Simulation summary

r²SCAN+rVV10 gives an isolated HfO₂(011) slab of 8 cation layers cleaved from the bulk polar orthorhombic Pmn21 phase (planes indexed in a 3.4 Å × 5.1 Å × 3.8 Å cell, no surface passivation, +/− faces refer to the polarization as cleaved) (remark: not checked against measurements; the film left that phase as it relaxed, and what it became depends on the search; the phase may yet survive in DFT; a lower form may have been missed; the k-mesh can miss a band edge) an ionisation energy (polarization's positive face) of 6.78 eV, an ionisation energy (polarization's negative face) of 6.78 eV, an electron affinity (polarization's positive face) of 2.60 eV, an electron affinity (polarization's negative face) of 2.60 eV and a theoretical band gap (counting any surface states) of 4.2 eV. LAK on r²SCAN geometries predicts that an O atom (bonded to 2 Ga and 1 Zn; 3.39 Å from the defect) at interstitial H (charge -1; as H on metal; nearest metals Zn at 1.8 Å, In at 1.8 Å, Ga at 2.6 Å, Zn at 2.9 Å and Zn at 3.0 Å) in amorphous multicomponent oxide with In, Ga and Zn cations in a mole ratio of 1:3:2 (remark: such values missed their lab check; a learned potential made the glass; usually not the lowest form at this charge) has a quadrupole coupling C_Q of ¹⁷O of 5.03 MHz. DFT-r2SCAN gives an O atom (bonded to 2 In and 2 Zn; 3.01 Å from the defect) at interstitial H (charge +1; as a hydroxyl; nearest metals Zn at 2.2 Å, Ga at 2.4 Å, In at 2.5 Å, In at 2.8 Å and In at 2.9 Å) in amorphous In-Ga-Zn oxide (In:Ga:Zn = 5:1:3) (remark: such values missed their lab check; a learned potential made the glass) a quadrupole coupling C_Q of ¹⁷O of 2.33 MHz and a field-gradient asymmetry η of 0.61. r²SCAN + T-matrix gives a Se atom occupying a N lattice site (Se_N) in beta-Si₃N₄ (N position 2c on the triad axis, defect with net charge +1) (remark: not checked against measurements; the defect's scattering is probably a little low; a weak resonance can come from the cell's size; this method makes the pure crystal's conductivity far too high) a resonant phonon-scattering frequency of 3.7 THz. ωB97X-D3(BJ) gives the transition state of the gas-phase reaction HN(CH3)2 + Si(CH3)(OSiH3)3 → CH4 + Si(OSiH3)3(N(CH3)2) (singlet path; second reactant: a molecular model of a methyl; surface modeled: a low-k organosilicate) a H-N distance (breaking bond) of 1.16 Å, a H-N Mayer bond order (breaking bond) of 0.54, a Si-C distance (breaking bond) of 2.54 Å, a Si-C Mayer bond order (breaking bond) of 0.51, a H-C distance (forming bond) of 1.58 Å and a H-C Mayer bond order (forming bond) of 0.41. ωB97M-V/SMD//B3LYP-D4 predicts that the third transition state in the aqueous cleavage of the Si-N bond of Si(NH2)3-NHSiH3 (a cluster model of silicon nitride) by HF2⁻ (3 further explicit waters, etchant at 1 mol/L, associative path; at this point: H transfer) has a Si-N Wiberg bond order (bond to the leaving group) of 0.41, an intrinsic atomic orbital charge on the central Si of 1.77 e and an intrinsic atomic orbital charge on the leaving N of -0.97 e. r²SCAN + spin-orbit coupling gives MgIr2 [P63/mmc] (r2SCAN structure) a product ρλ of resistivity and mean free path (constant mean free path, along a) of 15.4 ×10⁻¹⁶ Ω m², a product ρλ of resistivity and mean free path (constant mean free path, along c) of 11.4 ×10⁻¹⁶ Ω m² and a product ρλ of resistivity and mean free path (constant mean free path, from the conductivity's mean over directions) of 13.8 ×10⁻¹⁶ Ω m². DFT-r2SCAN predicts that N_2O≡Si dangling bond near the Si(001)/Si₄O₅N₂ interface (4.1 Å into the amorphous Si4O5N2 from interface 1, total charge 0, reaction: Si-H + HF → Si-F + H2) (remark: one path at one site in one model; an end point may not be fully relaxed; the products have a lower arrangement; not checked against measurements) has an energy of the final state relative to the neutral passivated site alone and HF in the gas of -1.22 eV. LC-ωPBE-D3(BJ)/SMD//B3LYP-D4 predicts that the aqueous cleavage of the W-O bond of WO2(OH)-OWO2OH (a cluster model of WO3) by NH3 (3 further explicit waters, etchant at 1 mol/L, a path on which the metal first binds the new group) (remark: this method missed its lab check; the metal has fewer neighbors than in many solids, so may react far more easily than its film; the metal may hold too few waters; ωB97M-V's barriers on metals are below measured ones; forms with a further bridge, which can be much lower, were left out) has a Gibbs energy barrier at 25 °C (largest rise from the reactants or any minimum reached first) of 74.3 kJ/mol and a log10 of the Eyring rate per bond in s⁻¹ (25 °C, 1 mol/L of etchant) of -0.2. HSE06-D3(BJ)//r²SCAN+rVV10 gives the reaction O-H* + AlEt3 → O-AlEt2* + C2H6 (first ligand exchange) on hydroxylated monoclinic ZrO2(001), with 7.5 bridging OH per nm² (1.07 nm² cell) (remark: not checked against measurements) an adsorption energy before reaction (negative if bound) of -2.05 eV, a reaction energy (from the separated reactants to the separated products) of -2.58 eV, a reaction energy (from the separated reactants to the separated products, at the best site found) of -3.51 eV, a reaction energy (from the separated reactants to the adsorbed products, before desorption) of -2.95 eV and a desorption energy of the gaseous product of 0.37 eV. optB86b-vdW on r²SCAN geometries predicts that interstitial Ag (Agᵢ) diffusion in Zr [#194] (remark: not checked against measurements; activation energies built on it missed their lab check) has a migration barrier (along [001]) of 0.22 eV and a migration barrier (in all three dimensions) of 0.23 eV. DFT (LDA) gives wurtzite GaN co-doped with Be (12.5% of cation sites) and Hf (12.5% of cation sites) (0 GPa, Ga₃₆Be₆Hf₆N₄₈ quasirandom supercell, single configuration) (remark: not checked against measurements) a static permittivity perpendicular to c (at fixed strain) of 10.74 and a static permittivity along c (at fixed strain) of 14.09. DFT-r2SCAN gives a Zn atom (bonded to 4 O; to 3 O without the defect; 2.42 Å from the defect) at interstitial H (charge -1; as a hydroxyl; nearest metals Zn at 2.4 Å, Ga at 2.9 Å, In at 2.9 Å, In at 2.9 Å and In at 3.0 Å) in amorphous multicomponent oxide with In, Ga and Zn cations in a mole ratio of 2:1:1 (remark: such values missed their lab check; a learned potential made the glass; it may ionize in a larger cell; metals trap two of the electrons, and in HSE06 such forms are almost never as stable as charge +1) a quadrupole coupling C_Q of ⁶⁷Zn of 49.4 MHz and a field-gradient asymmetry η of 0.13. r²SCAN+rVV10 gives rutile TiO₂ codoped with 1 Al_Ti and 1 Ta_Ti per 8 f.u. (pseudomorphic (110) film on MoO₂, lowest-energy arrangement identified, monoclinic Cm, parent rutile axes, a ≤ b) (remark: not checked against measurements; for one orientation of the dopants) a lattice constant a of 4.736 Å, a lattice constant b of 4.736 Å, a lattice constant c of 2.781 Å, a volume per formula unit of 31.14 Å³ and a largest deviation of a cell angle from 90° of 3.1 degrees. rev-vdW-DF2 gives SiH₃SiH₂ adsorbed on a (111) iridium surface already carrying 3.1 acetylacetonate groups per square nanometer (1.61 nm² cell, acac: acetylacetonate) (remark: the layer rearranges into a higher form than its reference, and a lower one may exist; the layer has a lower arrangement that the search missed; the search may have missed a lower arrangement of the layer) a shortest bond from adsorbate Si to surface Ir of 2.31 Å, a shortest bond from adsorbate H to surface Ir of 1.65 Å, a longest Si-H bond length within the adsorbate of 1.87 Å and a Si-Si bond length within the adsorbate of 2.37 Å. HSE06 on r²SCAN geometries gives an O atom (bonded to 4 In; 3.11 Å from the defect) at an O vacancy holding one H (charge +1; as H on metal; the missing O was bonded to 3 In and 1 Zn; nearest metals Zn at 2.0 Å, In at 2.2 Å, In at 2.5 Å, In at 2.5 Å and In at 3.6 Å) in amorphous multicomponent oxide with In, Ga and Zn cations in a mole ratio of 3:1:2 (remark: such values missed their lab check; a learned potential made the glass) a quadrupole coupling C_Q of ¹⁷O of 2.35 MHz. optB86b-vdW on r²SCAN geometries gives Li in solid solution in NiSi [#62] (element-rich limits at μi = μi(pure element) or where a vacancy formation energy reaches zero, other compounds neglected) (remark: not checked against measurements) an equilibrium activation energy of diffusion as an interstitial, from its most stable site (Ni-rich) of 3.33 eV and an equilibrium activation energy of diffusion as an interstitial, from its most stable site (Si-rich) of 2.35 eV. r²SCAN+rVV10 gives the band of the torsion of OH bonded to Si (one mode per cell) at the reacting site before the step O-H* + O-SiMe2(NMe2)* → (O)2SiMe2* + HNMe2 (earlier: SiMe2(NMe2)2 binds at O-H and loses NMe2 as HNMe2) on a-SiO₂ with 4.1 surface OH sites per nm² (slab model with a cell area of 1.5 nm²) (remark: such values missed their lab check in r2SCAN+rVV10; one small patch, and a learned potential made the glass) a harmonic wavenumber of 891 cm-1 and a harmonic wavenumber with D in place of H of 641 cm-1. rev-vdW-DF2//PBE0-D3(BJ) predicts that the gas-phase reaction RhCp(CO)2 → RhCp(CO) + CO (remark: not checked against measurements; a ground state's spin is unsure) has a reaction enthalpy at 298 K of 245.7 kJ/mol. RPBE//rev-vdW-DF2 predicts that Pt₅Al₃ [#55] has a harmonic enthalpy of formation at 298 K of -0.894 eV/atom. DFT-r2SCAN predicts that a Nb atom occupying an In lattice site (Nb_In) in InAl₇N₈ [#8] (chemically ordered alloy) (remark: the spin is unsure) has a unpaired electrons (charge +2) of 0.0, a unpaired electrons (charge +1) of 1, a unpaired electrons (charge 0) of 2, a local moment on the Nb atom (charge +1, in its PAW sphere) of 0.71 μB and a local moment on the Nb atom (charge 0, in its PAW sphere) of 1.34 μB. RPBE//rev-vdW-DF2 gives the surface reaction CH₃CH₂CH₃_ads → CH₃CH₂CH₂_ads + H_ads on RhAl(110), Al/Rh termination (remark: not checked against measurements) a reaction energy (each species adsorbed separately) of 0.62 eV. DFT-r2SCAN predicts that F at the coincidence interface of Mo(110) with Ta-terminated WC-type TaN(0001) (most stable interstitial site, one solute atom per 1.05 nm², matched at 15:14 surface cells, rotated by 0.4°, TaN strained by 1.4% and -0.7%) (remark: not checked against measurements; an idealized interface, with no sites tried inside the TaN) has a segregation energy from a substitutional site in bulk Mo (negative if bound) of -1.91 eV. scalar-relativistic r²SCAN predicts that an isolated pair of neutral Ge and Hf atoms (lowest electronic state found) has an energy of the next electron configuration found above the lowest (1.1 Å apart) of 0.30 eV, an energy of the next electron configuration found above the lowest (1.2 Å apart) of 0.24 eV, an energy of the next electron configuration found above the lowest (1.3 Å apart) of 0.12 eV, an energy of the next electron configuration found above the lowest (1.4 Å apart) of 0.04 eV, an energy of the next electron configuration found above the lowest (1.5 Å apart) of 0.22 eV and an energy of the next electron configuration found above the lowest (1.6 Å apart) of 0.27 eV.